Computed values

SnWO4 [I4_1md] | r2SCAN meta-GGA (remark: doubtful: the cell and its end members may not have kept one structure) | mixing energy relative to SnO2 and WO2 in the P42/mnm structure: 142.6 meV per atom